compound  symmetry  system  method  remark  result
beta-Si₃N₄ (0001) (clean surface)  -  Cl atom (in Cl4Si2; bonded to Si) of reacted Si2Cl6 (split into Cl4Si2 (on N and Si) and 2 × Cl (on Si)), coverage 0.67 per nm²  r²SCAN ΔSCF on r²SCAN+rVV10 geometries  its lab check passed, but had no case like this; the surface is metastable, as it has a lower form; other products may be lower  EB(Cl 2p3/2) (adsorbate-free surface E_vac = 0, calibrated to one experimental line) 205.61 eV
4H-silicon carbide  -  complex of Al replacing Si and a C monovacancy (AlSi–VC), on the hexagonal site of C and the quasi-cubic site of Si, net spin 1 μB at charge 0 and 0 μB at charge -1  HSE06  the spin is unsure; such energies were too low in their lab check  vertical emission energy for recombination of a conduction band electron with the defect in charge state 0 0.25 eV; vertical optical ionization energy, electron to the conduction band, initial charge state -1 1.30 eV; Eem^vert (h⁺ capture, initial q = -1) 1.84 eV; vertical valence-band-to-defect transition energy, initial charge 0 2.89 eV
a-Sc₂O₃  -  one triplet O2 molecule  transition-state theory on r²SCAN+rVV10  not checked against measurements; a learned potential made the glass; the search can miss sites where the gas takes an electron or reacts; for the intact gas, which may also react with the glass; may be too low, as a cell with no path isn't counted; uncertain by an order of magnitude or more; a real film may be far more permeable; in some cells what the saddle joins is unconfirmed, or the gas is partly an ion, which semilocal DFT favours, or some of the gas's spin passes to the glass, or a lower path may be missing, or the top is approximate, as no saddle converged, or one of the path's saddles is unconfirmed, so the barrier may be too low  4-cell median of log₁₀ permeability at 25 °C in the dilute limit, with permeability in mol·m/(m²·s·Pa) -81.1; 4-cell median of log₁₀ permeability at 200 °C in the dilute limit, with permeability in mol·m/(m²·s·Pa) -57.1; 4-cell median of log₁₀ permeability at 400 °C in the dilute limit, with permeability in mol·m/(m²·s·Pa) -44.8
(OH + H)/Si(100)-(2×1) (one pair per dimer, all OH on one side of the row)  -  C atom (in a molecule with no bond to the surface; bonded to 3 H and N; one of 6 alike) of intact adsorbed HfCp(NMe2)3, coverage 0.85 per nm²  r²SCAN+rVV10  the surface is metastable, as it has a lower form  length of the shortest carbon–hydrogen bond 1.09 Å; max. C-H bond distance 1.10 Å; interatomic distance between bonded C and N atoms 1.46 Å; z coordinate relative to the highest non-hydrogen atom of the slab without adsorbate 2.6 Å
amorphous indium gallium zinc oxide with an atomic ratio of In:Ga:Zn = 10:1:1  -  Zn atom (bonded to 4 O; 2.15 Å from the defect) at an O vacancy holding two H (charge 0; as two H on metals; the missing O was bonded to 2 Ga and 1 Zn; nearest metals Ga at 1.6 Å, Ga at 2.1 Å, Zn at 2.1 Å, Ga at 3.2 Å and In at 3.5 Å)  r2SCAN  such values missed their lab check; a learned potential made the glass; includes a lasting rearrangement of the glass  QCC C_Q for Zn-67 23.2 MHz; EFG asymmetry parameter η 0.66
clean RuAl(110) surface  -  ordered monolayer of the phosphonic acid C6H7O3P (R-PO(OH)2 → RPO3* + H2, R = phenyl)  rev-vdW-DF2  not checked against measurements; r2SCAN+rVV10's magnetism here may be an artefact; a small difference, which magnifies errors; at one density or more, the molecules pull a cation off the surface, and may etch it  energy change per molecule added on taking the packing density from 3.19 to 3.99 per nm² (negative if energy is released) 0.1 eV
the reaction Ir(C2H4)2(acac)* → Ir(C2H4)2* + acac* on Ir(211) precovered with 4.4 Al per nm²  -  1.82 nm² cell, acac: acetylacetonate  harmonic transition-state theory on optB88-vdW//rev-vdW-DF2  the same calculation in rev-vdW-DF2 missed its lab check on clean surfaces' barriers; an adsorbed state may be short-lived; the barrier may be far too high, as the path may not begin at the reactant's lowest pose; no saddle was found on the path; may be too fast, as any rise to the separated fragments isn't counted  log10 k_fwd (s⁻¹) at 200 °C 11.0; log10 k_fwd (s⁻¹) at 300 °C 11.8; log10 k_fwd (s⁻¹) at 400 °C 12.4
diamond(111):H with one H bonded to every top-layer C  -  surface C atom (bonded to 3 C, and to Hf of the adsorbate; 0.1 Å above the adsorbate-free surface's top heavy atom) beside the adsorbed product of the step C-H* + Hf(NMe2)4 → C-Hf(NMe2)3* + HNMe2, coverage 1.14 per nm²  r²SCAN ΔSCF on r²SCAN+rVV10 geometries  its lab check passed, but had no case like this; the product may have lower forms  EB(C 1s) (adsorbate-free surface E_vac = 0, calibrated to one experimental line) 286.91 eV; C 1s CLS relative to the substrate component -1.29 eV; C 1s initial-state shift vs. the substrate line -0.97 eV; screening component of the substrate-referenced carbon 1s binding-energy shift -0.32 eV
bare amorphous InGaZnO4  -  F atom (bonded to 2 Zn of the surface) of reacted ClF3 (split into ClF2 (on In and O) and F (on Zn)), coverage 0.86 per nm²  HSE06 ΔSCF on r²SCAN+rVV10 geometries  not checked against measurements; one small patch, and a learned potential made the glass; other products may be lower  EB(F 1s) minus mean EB of the 3 F bonded to Cl in gaseous ClF₃ -3.36 eV
wurtzite AlN with Si on 8.33% of the cation sites and C on 8.33% of the anion sites  -  stress-free, one quasi-random Al44Si4C4N44 cell, uniform polarization reversal through the layered hexagonal structure  r2SCAN  the same calculation in r2SCAN+rVV10 missed its lab check; real films switch at far lower fields  intrinsic Ec from the steepest slope of the path (forward) 31.8 MV/cm; intrinsic Ec from the steepest slope of the path (backward) 32.2 MV/cm
substitutional fluorine impurity (F_O) in an amorphous oxide of In and Zn in the atomic ratio 2:1  -  at an O site originally bonded to In at 2.05 Å, In at 2.10 Å, In at 2.20 Å, In at 2.34 Å  HISS  a learned potential made the glass; not checked against measurements; one site in one model  Fermi level, counted upwards from the conduction band minimum, at which the ion takes two electrons and parts into a neutral O vacancy and a distant ion (charge +1) 0.73 eV
SiH₃CH₃(ads) → CH₃(ads) + SiH₃(ads) on Pt(111)  -  -  harmonic transition-state theory on r²SCAN+rVV10//rev-vdW-DF2  the same calculation in rev-vdW-DF2 missed its lab check on barriers; it probably has a faster way to split; only an estimate, as no saddle converged; a reactant or product has no intact minimum  log10 of the reverse rate coefficient in s⁻¹ per surface site at 300 °C, for unit coverages of the reacting species 1.1
alpha-Al2O3  R-3c  Ta on Al's site, charge -3, spin 1/2, about C1 symmetry, nucleus: Ta with 6 O at 2.10 to 2.24 Å, part of the defect and with the most spin  DD-PBE0 on HSE06 geometries  transition-metal guests' couplings missed their lab check; this charge is never the stable one; the orbital term is left out, and may be large; the isotropic part lacks core polarization  ¹⁸¹Ta anisotropic hyperfine parameter b (A∥ = a + 2b) -52.5 MHz
reaction Ni(dmap)2* → Ni(CH3N(CH3)CH2C(CH3)O)(dmap)* + H* on Ni/Si-terminated NiSi(111) precovered with 1.3 dmap per nm²  -  1.54 nm² cell, dmap: 1-dimethylamino-2-propoxide  rev-vdW-DF2  the barrier may be far too high, as the path may not begin at the reactant's lowest pose  transition-state C–H bond length for the bond being broken 1.49 Å; rigid-slab imaginary frequency at the first-order saddle point, given as a positive number 744 cm^-1; q_Bader(ads) at the TS -1.33 e; zero-point energy contribution to the forward activation barrier -0.24 eV
MgO  Fm-3m  Ti on Mg's site next to a vacancy of Mg, charge 0, atom: O with 1 Ti at 1.89 Å and 4 Mg at 2.05 to 2.25 Å, 1.9 Å from the defect  r2SCAN  -  O Bader charge q (ground state) -1.42 e; shift in the QTAIM atomic charge of O from its value in the defect-free crystal 0.25 e
gas-phase dissociation Mg(NH2)(NHtBu)⁺ → Mg(NHtBu) + NH2⁺  -  -  ωB97M-V//ωB97X-D3(BJ)  not checked against measurements  D(0 K) 7.29 eV
m-HfO₂(001)/a-SiO₂ heterostructure  -  Hf atom (bonded to 5 O at 1.96 to 2.17 Å; 1.9 Å from the defect's centre; 1.7 Å into the monoclinic HfO2 from the interface) at an O vacancy (charge +1; spin moment 1 μB; 0.8 Å into the monoclinic HfO2 from the interface) in a stack  r²SCAN ΔSCF on HSE06 geometries  atoms' shifts narrowly missed their lab check; one small model of the interface; the mean of any spin-split line; the frozen core made Hf's shifts 21% too large in test molecules  Hf 4f binding energy shift with respect to the average peak position within the monoclinic HfO₂ without the defect 0.22 eV
In atom dissolved interstitially in amorphous Ru₅₀Zr₅₀  -  relaxed from the largest voids, mean over sites  r2SCAN  a learned potential made the glass  net atomic charge of In from Bader analysis, saddle point of the easiest hop -0.50 e; atoms-in-molecules (AIM) volume of In at the saddle of the easiest diffusion jump 23.5 Å³; magnetic moment on In at the transition state for the lowest-energy-barrier hop 0 Bohr magnetons; distance between In and the closest neighboring atom at the saddle point of the lowest-barrier jump 2.68 Å
AgCl(s)  Fm-3m  etch reaction AgCl(s) + DME(g) → AgCl(DME)(g) (DME = 1,2-dimethoxyethane)  ωB97M-V//r²SCAN+rVV10  only r2SCAN+rVV10 has a lab check's verdict  energy change of the overall reaction per etched atom 1.28 eV
amorphous indium gallium zinc oxide with an atomic ratio of In:Ga:Zn = 1:3:6  -  O atom (bonded to 1 Ga and 2 Zn; 2.82 Å from the defect) at an O vacancy (charge +2; the missing O was bonded to 2 Ga and 1 Zn; nearest metals Ga at 2.0 Å, Zn at 2.5 Å, Zn at 3.1 Å, Ga at 3.2 Å and Zn at 3.4 Å)  r2SCAN  not checked against measurements; a learned potential made the glass; includes a lasting rearrangement of the glass; without the cell's charged background, about 0.2 eV higher per unit of positive charge; with the core hole its sign may differ  O 1s binding energy shift without final-state effects, relative to the O average in the defect-free film 0.04 eV; O 1s binding energy shift in the initial-state approximation, relative to the same atom without the defect 0.19 eV
Ir atom dissolved interstitially in amorphous GeSe  -  charge +2, mean over cells' lowest sites  r2SCAN  a learned potential made the glass; charge or spin leaves the guest in some cells  net Bader charge of Ir -0.42 e; total spin moment M_tot 1 Bohr magnetons
SiCl₄* → SiCl₃* + Cl* on CoSi₂(111), Si-terminated, 3.4 acac nm⁻² precoverage  -  1.49 nm² cell, acac: acetylacetonate  optB88-vdW//rev-vdW-DF2  the same calculation in rev-vdW-DF2 missed its lab check on clean surfaces' barriers; the layer has a lower arrangement that the search missed; the barrier may be too high, as the path starts above the reactants' lowest state; the surface itself rearranges; counts from the reactant's rearranged layer; the top may be too high, as its layer is in a higher form than the reactant's; the barrier may be too low, as DFT didn't follow the whole path  transition-state level on the energy profile, with the gas-phase reactant as zero 0.10 eV
SiMe3Cl adsorbed on α-quartz SiO2(10-10) with 7.6 vicinal silanols per nm²  -  coverage 0.76 per nm², intact  r²SCAN+rVV10  this method missed its lab check  ΔE_ads (negative means binding) -0.45 eV
the reaction Ru(dmpd)2* → Ru(dmpd)* + dmpd* on Ru(10-11)  -  dmpd: 2,4-dimethylpentadienyl  optB88-vdW//rev-vdW-DF2  the same calculation in rev-vdW-DF2 missed its lab check; the path may rise further; only an estimate, as no saddle converged  barrier height from the adsorbed reactant to the transition state 0.23 eV; transition-state level on the energy profile, with the gas-phase reactant as zero -1.58 eV
In-doped wurtzite CdSe (P6₃mc) with 6.25% of the Cd sites replaced by In (1.1×10²¹ cm⁻³)  -  periodic array of neutral dopants, at the undoped r2SCAN+rVV10 lattice, no spin-orbit coupling  LAK on r²SCAN geometries  not checked against measurements  energy shift on doping of the lowest component of the split conduction band minimum -0.206 eV; spectral weight of the lowest level formed by splitting of the conduction band edge Ec 91 %; E(2nd-lowest split CBM level, doped) − E_CBM(undoped) 0.881 eV; spectral weight of the second-lowest CBM-derived level 8 %
model of the nitrided Ge(001)–GeO₂ interface  -  Ge atom (bonded to 1 F at 1.75 Å and 3 Ge at 2.40 to 2.44 Å; bonded to the added F; 1.1 Å into the Ge from the interface) at a Ge dangling bond (backed by three Ge) with added F (charge 0; 0.7 Å into the Ge from the interface) in a stack  r²SCAN ΔSCF on HSE06 geometries  atoms' shifts narrowly missed their lab check; one small model of the interface  ΔEB(Ge 2p) relative to the same atom in the defect-free system 0.63 eV
amorphous In-Ga-Zn oxide (In:Ga:Zn = 1:3:2)  -  O atom (bonded to 1 In and 2 Ga; 2.79 Å from the defect) at interstitial H (charge -1; as a hydroxyl; nearest metals Ga at 2.4 Å, Zn at 2.5 Å, In at 2.6 Å, Zn at 2.8 Å and Zn at 2.8 Å)  r2SCAN  such values missed their lab check; a learned potential made the glass; metals trap two of the electrons, and in HSE06 such forms are almost never as stable as charge +1  electric quadrupole coupling constant C_Q of the O-17 nucleus 5.17 MHz; EFG asymmetry parameter η 0.40
non-crystalline In-Zn oxide of metal composition In:Zn = 5:1  -  In atom (with a share of the trapped electrons; neighbours O at 2.14, 2.18, 2.26 and 2.28 Å; nearest metal In at 2.90 Å; 1.95 Å from the defect) at an O vacancy (charge 0; the missing O was bonded to 4 In; nearest metals In at 1.9 Å, In at 1.9 Å, In at 2.3 Å, In at 2.4 Å and In at 3.8 Å)  HSE06 ΔSCF on r²SCAN geometries  not checked against measurements; a learned potential made the glass; it may ionize in a larger cell  In 3d binding energy relative to the average for indium in the defect-free film -0.16 eV
Rh(111) with no preadsorbed species  -  band of the rock of NH2 bonded to N and Rh (mixed with the twist of NH2 bonded to N and Rh; bend of NH bonded to N and two Rh; one mode per cell) at the reacting site after the step N2H4 → NHNH2* + H* (N2H4 dissociates at a bond to H), 1.0 nm² cell  rev-vdW-DF2  such values missed their lab check in r2SCAN+rVV10; the product may have lower forms  band position (harmonic approximation) 612 cm^-1
MoC  P-6m2  Mn migration by the vacancy mechanism, on C's site, paired with a vacancy of C  PBEsol on r²SCAN geometries  not checked against measurements  solute–vacancy binding enthalpy at 0 K (positive when the pair is bound) 0.28 eV
beta-gallium oxide  -  complex of Zr replacing Ga and a Ga monovacancy (ZrGa–VGa), on the Ga site with 4 O neighbours at a mean 1.84 Å and the Ga site with 4 O neighbours at a mean 1.84 Å, net spin 2 μB at charge 0 and 1 μB at charge -1  DD-r²SCAN  it has rearranged away from the named sites; one charge is never the lowest (negative U); such values missed their lab check  ΔE_rel at q = 0, initial geometry q = -1 1.38 eV; HR factor, q = 0, starting at the q = -1 geometry 35; effective phonon energy ħΩ in charge state 0, along the 0/-1 configuration coordinate 35 meV; ΔE_rel at q = -1, initial geometry q = 0 1.40 eV; HR factor, q = -1, starting at the q = 0 geometry 33; effective phonon energy ħΩ in charge state -1, along the 0/-1 configuration coordinate 37 meV
the aqueous cleavage of the Si-N bond of Si(NH2)2(OH)-NHSiH3 (a cluster model of silicon nitride) by NH2OH (by its O)  -  3 further explicit waters, etchant at 1 mol/L, associative path  ωB97M-V/SMD//B3LYP-D4  this method missed its lab check; no saddle was found, so a constrained structure stands in for it  G_TS4 − ΣG(isolated reactants) at 25 °C (cleavage of the Si–N bond and transfer of H) 51.0 kJ/mol